Simulation summary

Calculations on the (100) surface of Ga2AlBi3 (I-4m2) (4.5 Å film) with GGA-PBE yield an ionization potential of 4.45 eV.
Calculations on Fe$_2$CoO$_3$ (I4/mmm, No. 139) with PET-OMat-S (machine-learned potential) (remark: without LO-TO splitting) yield a highest phonon wavenumber at q = 0 (without LO–TO splitting) of 489 cm-1.
With r²SCAN, we obtain for Sb$_{Sn}$ in TiSn$_3$S$_8$ (R$\bar{3}$m, No. 166) (substitution level 1/6) an a-axis lattice constant of 7.374 Å, a length of lattice vector c of 17.56 Å, a doped-site bond distance d$_{avg}$, averaged over the 6 nearest neighbours of 2.592 Å and a volume change per atom of 0.297 %.
Calculations on a 2D slab of TaNbWS$_6$ (Cm, No. 8) (2-layer slab) with r2SCAN+rVV10 (remark: doubtful) yield an electron affinity χ of 5.91 eV.
Calculations on SrZrO$_2$ (R3m, No. 160) with GGA-PBEsol yield a bulk elastic modulus of 75 GPa.
With DFT-LDA, we obtain for V$_{H}^{×}$ (site 1 of 2) in LiH$_2$N (C2, No. 5) (supercell size: 32 atoms) a total spin moment m$_s$ of the cell of 1 μ_B and a maximum spin magnetic moment on a single atom of 0.284 μ_B.
Calculations on Lu$_4$S$_5$O (C2, No. 5) with GGA-PBEsol yield an atomic volume of 21.1 Å3/atom.
With GGA-PBEsol, we obtain for a film with its surfaces parallel to the (110) planes of NbC (~13 Å thick, outermost Nb replaced by Ti) a ⟨d$_{NN}$⟩ of 2.142 Å, a height difference Δz between the highest and lowest atoms of 10.83 Å and a separation between a replacement atom and the closest atom in the rest of the thin film of 2.038 Å.
Calculations on a sheet of ZrPtS2Se2 with GGA-PBEsol (remark: doubtful) yield an electron affinity χ of 5.23 eV.
With DFT-LDA, we obtain for the (11-20) surface of CoAl (P-6m2) (4.1 Å film) a net magnetic moment μ of 0.37 μ_B/atom.
Calculations on F$_{i}^{×}$ in beta-InCl (supercell size: 24 atoms) with r2SCAN+rVV10 yield a theoretical largest energy gap near the Fermi level of 1.435 eV and a theoretical ε(lowest unoccupied) − ε(highest occupied) of 0.000 eV.
Calculations on MnI$_2$ (P$\bar{3}$m1, No. 164) with r²SCAN (remark: not the ground state) yield a net magnetic moment μ of 1.67 μ_B/atom.
With GGA-PBEsol, we obtain for a 2D slab of Al$_3$GaTe$_2$SeS (remark: doubtful) an ionization potential of 5.64 eV.
With PBE+D3(BJ), we obtain for a sheet of Sb2Te3 (R-3m) (3 layers) a theoretical smallest valence-to-conduction band gap at the same k-point of 0.262 eV.
Calculations on an AlW$_2$(001) slab (Fmmm, No. 69) (6.5 Å thin film) with EAM (force field) yield a specific surface energy of 2.92 J m-2.
With r2SCAN+D3(BJ), we obtain for a Rh$_2$O$_3$(0001) slab (R$\bar{3}$c, No. 167) (4.7 Å thin film) a work function φ of 5.17 eV.